At the r2SCAN meta-GGA level, a Ge-for-As substitution (GeAs) (site 2 of 3) in In3Ga2AlAs6 [P-4m2, No. 115] (1 of 12 replaced) (remark: doubtful: it includes the strain energy of another functional's geometry) shows a substitution energy of 1.40 eV.
According to DFT (PBE), Bi substituting for Se in PtSeTe [P3m1] (1 in 9) has a substitution energy of 0.20 eV.